DFT results

crystal, symmetry, case, method, remark, result, experiment
ordered Hf0.5Ti0.5Ge0.5Si1.5, "C2, monoclinic", "(1 0 0) facet, 4.3 Å film", DFT-PBEsol, -, work function 4.3 eV, -
monoclinic NaOH, -, under +0.75% of biaxial strain in the (010) plane, DFT-PBEsol, -, lattice constant a 3.432 Å; lattice constant b 3.362 Å; lattice constant c 5.697 Å, -
InScO3, C2/m, "(100) surface, 5.8 Å film", vdW-DF-C09, -, calculated smallest direct gap 1.833 eV, -
demicheleite-(Br) (BiSBr), -, "Pb_{Bi} center, 1 in 8", r²SCAN+rVV10, -, calculated widest gap near the Fermi level 2.095 eV; calculated gap between filled and empty levels 0.000 eV, "undoped BiSBr (SbSI type, Pnma): band gap = 1.88 eV"
LaNi2Ge2, "I4/mmm, tetragonal", "(1 0 0) facet, 4.2 Å film", DFT-PBEsol, -, density of states within about 0.2 eV of the Fermi level 0.900 states/eV per atom, -
Ta2O5, "Pmmn, orthorhombic", "(0 1 0) facet, 19.5 Å film", HSE06@PBE, -, electron affinity 3.9 eV, Ta2O5 (phase not stated): electron affinity = 3.3 eV
MnPd2, "Pnma, orthorhombic", "neutral V_{Pd} center (site 2 of 2), 24-atom cell, Mn-rich", DFT (r2SCAN), -, formation energy 1.0 eV, -
Ge2SbGaTe4Se, "P3m1, trigonal", -, DFT (LDA), doubtful: it includes the strain energy of another functional's geometry, formation energy -0.1 eV per atom, -